First-principles data

LDA run on F3HZr4 (#121) (remark: doubtful: it includes the strain energy of another functional's geometry) finished: energy of mixing from ZrH and ZrF in the P42/mmc structure = -78.39 meV/atom